Formula; Space group; Case; Functional; Remark; Result
monoclinic Ti8CoIr; #11; +1.5% shear strain between [001] and [100]; OFR2; -; DOS near E_F (about ±0.4 eV) 1.264 states/eV per atom
monoclinic ordered SnSe0.25S0.75Te; #8; -; rev-vdW-DF2; -; DOS near E_F (about ±0.4 eV) 0.349 states/eV per atom
hexagonal TaW3Se8; #187; -1.6% biaxial strain in the (0001) plane; GFN1-xTB (tight binding); -; "DOS near E_F (about ±0.4 eV) 0.367 states/eV per atom; energy difference ΔE with respect to the unstrained lattice 5.991 meV atom⁻¹; average of the two in-plane principal stresses (tension taken as positive) -3.054 GPa"
trigonal SnP4S7; #164; -; vdW-DF-cx; -; DOS near E_F (about ±0.4 eV) 0.260 states/eV per atom
La2Cu2O5; P42/m; -; r²SCAN; -; DOS near E_F (about ±0.4 eV) 0.365 states/eV per atom
MnNi3Ga2; P-3m1; spins 120° spiral; GGA-PBEsol; -; "DOS near E_F (about ±0.4 eV) 0.633 states/eV per atom; largest single-site spin moment (m_max) 3.285 μ_B"
tetragonal Fe3B; #121; -3.6% biaxial strain in the (100) plane, other dimensions held; HSE; -; "DOS near E_F (about ±0.4 eV) 0.304 states/eV per atom; spin polarisation near the Fermi level -33.66 %; largest single-site spin moment (m_max) 2.961 μ_B"
orthorhombic Al8N2P4SbAs; #38; -2.25% uniaxial strain along [001], other dimensions held; r²SCAN; -; "DOS near E_F (about ±0.4 eV) 0.041 states/eV per atom; energy difference ΔE with respect to the unstrained lattice 3.896 meV atom⁻¹; applied uniaxial stress (σ > 0 for tension) -2.939 GPa"
tetragonal La12Pb3Al; #123; -; SG4; -; DOS near E_F (about ±0.4 eV) 1.249 states/eV per atom
Ag12In3Au; Im-3m; -; TM; -; DOS near E_F (about ±0.4 eV) 0.277 states/eV per atom
monoclinic NbVS4; #12; -; rVV10; -; "DOS near E_F (about ±0.4 eV) 0.479 states/eV per atom; spin polarisation near the Fermi level -29.03 %; largest single-site spin moment (m_max) 0.979 μ_B"
trigonal HfW4Si3C8; #156; -; r²SCAN; -; DOS near E_F (about ±0.4 eV) 0.402 states/eV per atom
monoclinic RhCoRu2Ni2; #8; -; r²SCAN; -; "DOS near E_F (about ±0.4 eV) 1.165 states/eV per atom; spin polarisation near the Fermi level -10.41 %; largest single-site spin moment (m_max) 2.032 μ_B"
trigonal Hf3Zr2VN6; #156; -1% biaxial strain in the (0001) plane; AM05; -; DOS near E_F (about ±0.4 eV) 0.404 states/eV per atom
ZrNbSn2S8; Pm; -; MS0; -; DOS near E_F (about ±0.4 eV) 0.205 states/eV per atom
monoclinic MnIrZn4; #12; -; r²SCAN; -; "DOS near E_F (about ±0.4 eV) 0.225 states/eV per atom; largest single-site spin moment (m_max) 3.996 μ_B"
trigonal ZrNbCAs; #164; P-3m1 order with 10% unlike pairs; GGA-PBEsol; -; DOS near E_F (about ±0.4 eV) 0.220 states/eV per atom
trigonal Ir2CoPdSi2; #156; -3% biaxial strain in the (0001) plane; HSE; -; "DOS near E_F (about ±0.4 eV) 0.273 states/eV per atom; spin polarisation near the Fermi level -13.90 %; largest single-site spin moment (m_max) 2.217 μ_B"
orthorhombic Ba3Ag3Cd2InGe6; #22; -; GGA-PBEsol; -; DOS near E_F (about ±0.4 eV) 0.266 states/eV per atom
orthorhombic URuB4; #65; +1% uniaxial strain along [001]; r²SCAN; -; "DOS near E_F (about ±0.4 eV) 0.843 states/eV per atom; energy difference ΔE with respect to the unstrained lattice 1.202 meV atom⁻¹; applied uniaxial stress (σ > 0 for tension) 3.531 GPa"
ZrTiC; R3m; -; r²SCAN; -; DOS near E_F (about ±0.4 eV) 0.453 states/eV per atom
orthorhombic NbAlRu; #51; -; GGA-PBEsol; -; "DOS near E_F (about ±0.4 eV) 0.678 states/eV per atom; G_H 77.23 GPa; isotropic Young's modulus in the Voigt–Reuss–Hill (VRH) scheme 203.6 GPa; ν (Hill average) 0.318; polycrystalline P-wave velocity 6.007 km s⁻¹; transverse wave speed c_T in a polycrystalline solid 3.104 km s⁻¹"
orthorhombic Hf4Ag3PdCu4; #25; -; SOGGA; -; DOS near E_F (about ±0.4 eV) 0.445 states/eV per atom
orthorhombic Mn5Pt; #65; +1.12% shear strain between [001] and [100]; HSE; -; DOS near E_F (about ±0.4 eV) 0.373 states/eV per atom
Si2CGe; Cmm2; +3% uniaxial strain along [001], other dimensions held; DFT-LDA; -; DOS near E_F (about ±0.4 eV) 0.058 states/eV per atom
monoclinic MoPt3Te8; #12; -; DFT-LDA; doubtful: the average over energy may be far from the value at the Fermi level itself, and can even change the other way; DOS near E_F (about ±0.4 eV) 0.513 states/eV per atom
LiMgSc8Au2Zn4; P2/m; -; r²SCAN; -; DOS near E_F (about ±0.4 eV) 0.751 states/eV per atom
triclinic Co2Cu2Ni; #2; P-1 order with 61% unlike pairs; HSE; -; "DOS near E_F (about ±0.4 eV) 0.263 states/eV per atom; spin polarisation near the Fermi level -24.41 %; largest single-site spin moment (m_max) 2.218 μ_B"
trigonal InAl2NP2; #156; -; r2SCAN-L; -; DOS near E_F (about ±0.4 eV) 0.062 states/eV per atom
hexagonal ordered Hf0.5Zr0.5CuGa; #187; +1% uniaxial strain along [0001], other dimensions held; r²SCAN; -; "DOS near E_F (about ±0.4 eV) 0.624 states/eV per atom; energy difference ΔE with respect to the unstrained lattice 0.597 meV atom⁻¹; applied uniaxial stress (σ > 0 for tension) 1.603 GPa"
monoclinic Ni5Ge; #12; -; GGA-PBEsol; -; "DOS near E_F (about ±0.4 eV) 1.390 states/eV per atom; spin polarisation near the Fermi level -8.07 %; largest single-site spin moment (m_max) 0.124 μ_B"
monoclinic ZrW2MoSe3S5; #6; +1% uniaxial strain along [100], other dimensions held; GAM; -; DOS near E_F (about ±0.4 eV) 0.297 states/eV per atom